Computed values

According to DFT-HSE06, Pt$_{4}$Sb (space group I4/m) has a lowest q = 0 optical phonon frequency ν$_{opt}$ (minus sign if imaginary) of 62.35 1/cm.
According to PET-OMat-S (machine-learned potential), In5PN2Sb2 (space group C2/m) (remark: without LO-TO splitting) has a highest phonon wavenumber at q = 0 (without LO–TO splitting) of 369 1/cm.